Simulation summary

| Formula | Case | Functional | Remark | Result |
|---|---|---|---|---|
| free-standing HfO2 slab (parent phase: tetragonal P42/nmc, orientation: (100), cation layers: 5) | clean slab, indexed to a 3.6 × 3.6 × 5.2 Å bulk cell | r2SCAN+rVV10 | not checked against measurements | specific surface energy (mean of both faces) 2.0 J/m2; relative energy ΔE referenced to monoclinic P21/c bulk 1036.9 meV per cation; parent-crystal ΔE vs. bulk monoclinic (P21/c) 127.8 meV per cation; unsigned vacuum potential jump ΔV_vac between opposite faces 0.00 eV |
| unsupported 8-cation-layer (110) slab cleaved from ferroelectric o-ZrO2 (Pca21) | polarization along c, HCl adsorbed on both sides, 1 per side per 37 Å² surface cell | LDA on r2SCAN+rVV10 geometries | not checked against measurements | specific surface energy (mean of both faces, relative to the crystal and free HCl at 0 K) 0.6 J/m2; relative energy (references: bulk monoclinic P21/c and free HCl, 0 K) 208.0 meV per cation; parent-crystal ΔE vs. bulk monoclinic (P21/c) 40.1 meV per cation; binding energy per adsorbed HCl relative to the pristine film (negative for favorable binding) -2.653 eV |